a mean-field microkinetic model on r2SCAN+rVV10//rev-vdW-DF2 (worse than guessing on published processes) run on WSi2 film grown by thermal ALD from successive WF6, SiCl4 and H2 exposures, in that order, on Si-terminated tetragonal-phase WSi2(112), doses: 10 Pa for 2 s then 100 Pa for 10 s then 100 Pa for 10 s, with 5 s purges (remark: this model missed its lab check; some by-products' volatility is assumed; saturation is unsure, as dense layers rebuild the surface; no growth of WSi2; that may be false, as this functional puts deposition too far uphill) finished: net Si GPC at 100 °C = 0.00 atoms/nm², net W GPC at 100 °C = 0.00 atoms/nm², net Si GPC at 300 °C = 0.00 atoms/nm², net W GPC at 300 °C = 0.00 atoms/nm², net Si GPC at 400 °C = 0.00 atoms/nm², net W GPC at 400 °C = 0.00 atoms/nm²
a mean-field microkinetic model on r2SCAN+rVV10//rev-vdW-DF2 (worse than guessing on published processes) run on TaSi2-on-TaSi2(10-12) thermal ALD (Si-terminated starting surface, TaF5 pulse, then SiH4 pulse, then H2 pulse), doses: 10 Pa for 2 s then 100 Pa for 10 s then 100 Pa for 10 s, with 5 s purges (remark: this model missed its lab check; some by-products' volatility is assumed; saturation is unsure, as dense layers rebuild the surface; self-limited growth; the amount may depend on the film's assumed reach) finished: net Si GPC at 300 °C = 28 atoms/nm², net Ta GPC at 300 °C = 14 atoms/nm², net Si GPC at 400 °C = 26 atoms/nm², net Ta GPC at 400 °C = 13 atoms/nm²
a mean-field microkinetic model on r2SCAN+rVV10//rev-vdW-DF2 (worse than guessing on published processes) run on thermal ALD of TiSi2 on Si-terminated C49-TiSi2(021) (axes a < c < b) from TiCl4, then SiHCl3, then H2, doses: 10 Pa for 2 s then 100 Pa for 10 s then 100 Pa for 10 s, with 5 s purges (remark: this model missed its lab check; saturation is unsure, as dense layers rebuild the surface; etching; that may be false, as this functional puts deposition too far uphill) finished: net Si GPC at 400 °C = -0.80 atoms/nm², net Ti GPC at 400 °C = -0.40 atoms/nm²